Computed values

Ti2CoNi3Si6 (No. 38), neutral antisite nickel on the silicon sublattice (next to 2 Co, 2 Ni, 4 Si and 2 Ti), 24-atom supercell, elemental reference states by DFT (r2SCAN) (remark: doubtful: it includes the strain energy of another functional's geometry) => formation enthalpy 1.3 eV